Simulation summary

Within GGA-PBEsol, a 2D sheet of HfZrS4 (hafnium zirconium sulfide) (remark: doubtful) is found to have a mean electron mass of 0.38 m_e.
Within GGA-PBE, monoclinic SiWO5 in Pm is found to have a mean electron mass of 2.71 m_e.
Within GLLB-SC, ferroelectric lithium metatantalate ((0001) plane strained biaxially by -2.4%) is found to have a calculated smallest direct gap of 6.347 eV. When unstrained LiTaO3 (R3c) is measured, the smallest direct gap is 4.9 eV (298 K).
Within LDA, TiMoTe2Se2 in P-6m2 is found to have a density of states within about 0.2 eV of the Fermi level of 0.492 states/eV per atom.
A sheet of SnSb2Te4 was studied in GGA-PBE, where its calculated smallest direct gap equals 0.706 eV.
cubic silver(I) iodide (AgI) in F-43m (initial structure: zinc blende) was studied in PBE+D3(BJ), where its energy relative to the P4/nmm structure equals 10.93 meV/atom.
Within PET-OMAD-S (machine-learned potential), orthorhombic HgBe3S2Se2 in Pmm2 ((010) plane strained biaxially by +1%) is found to have an energy relative to the unstrained cell of 1.735 meV/atom and a mean in-plane stress, positive in tension of 1.526 GPa.
Within GGA-PBEsol, trigonal MgZn2Se3 (magnesium zinc selenide) in P3m1 is found to have a hole mass (harmonic mean over directions) of 0.281 m_e, a shear modulus (Hill average) of 22.15 GPa, a Young's modulus (Hill average) of 58.96 GPa, an elastic constant C11 of 94.46 GPa and an elastic constant C12 of 42.14 GPa.